tetragonal barium zirconium selenide (BaZrSe3) in I4/mcm, #140 was studied in AM05, where its volume equals 28 Å3/atom.
Mn4CuC2As in P-6m2 was studied in PBEsol, where its D(E) averaged from about 0.2 eV below to about 0.2 eV above EF equals 0.587 states/eV per atom, its spin polarization around the Fermi energy equals -32.32 %, its Voigt–Reuss–Hill shear modulus equals 81.82 GPa, its Hill-averaged Young's modulus equals 213.8 GPa, its elastic tensor component C11 equals 292.3 GPa and its elastic tensor component C12 equals 110.8 GPa.
Within HSE06, BaCeGe2 in Cmcm (remark: doubtful: it includes the strain energy of another functional's geometry) is found to have a formation energy of -0.9 eV per atom.
Within GFN1-xTB (tight binding), hexagonal S8 Ta1 W3 in P-6m2, #187 (remark: without LO-TO splitting) is found to have a highest Γ-point phonon frequency of 448 cm^-1.
orthorhombic Ag3 Mg1 Ni3 Sc5 in Imm2, #44 was studied in PET-OMat-S (machine-learned potential), where its Voigt–Reuss–Hill shear modulus equals 27.64 GPa, its Hill-averaged Young's modulus equals 74.68 GPa, its Poisson's ratio from the Hill-averaged bulk and shear moduli equals 0.351, its longitudinal sound velocity vl (polycrystalline) equals 4.555 km s⁻¹, its polycrystalline shear wave velocity equals 2.183 km s⁻¹ and its Debye temperature from elastic constants equals 279.6 K.
LaPd6Sb in P4/mmm was studied in PBEsol, where its volume equals 17 Å3/atom.
Zr3Se2Te4 in P-3m1 was studied in vdW-DF3-opt1, where its D(E) averaged from about 0.2 eV below to about 0.2 eV above EF equals 0.313 states/eV per atom.
Within HSE06+D3, triclinic C12H10Cl2HgN2O4 in P-1, #2 (-4.5% (001) biaxial strain, out-of-plane dimension fixed) is found to have a me* of 4.39 mₑ.
orthorhombic divanadium phosphide (V2P) in Pnma, #62 was studied in r2SCAN, where its D(E) averaged from about 0.4 eV below to about 0.4 eV above EF equals 0.747 states/eV per atom.
Within r2SCAN, ε-tellurium(IV) iodide (+0.75% [001] uniaxial strain) is found to have a calculated Eg^dir of 1.852 eV.
Hf4Mo in Fmmm was studied in vdW-DF-cx (remark: doubtful: it includes the strain energy of another functional's geometry), where its formation energy equals 0.1 eV per atom.
Within r2SCAN, Ti6PdSn in P3 is found to have a calculated VBM–CBM gap of 0.0 eV.
hexagonal Sb3 Te4 in P63/m, #176 was studied in HSEsol, where its calculated VBM–CBM gap equals 0.0 eV.
orthorhombic Al2 Cu1 Ir2 Mn1 Zr2 in Fmm2, #42 (+0.75% biaxial strain parallel to (100)) was studied in PBEsol, where its D(E) averaged from about 0.4 eV below to about 0.4 eV above EF equals 0.540 states/eV per atom, its strain energy equals 1.538 meV per atom and its avg. in-plane stress (+ = tension) equals 2.301 GPa.
monoclinic C6H6S6 in P21/c, #14 (+2.4% [010] uniaxial strain) was studied in r2SCAN+D3(BJ), where its me* equals 1.60 mₑ.
Within HISS, orthorhombic Ni4 Pb4 Y3 in Immm, #71 is found to have a calculated VBM–CBM gap of 0.0 eV.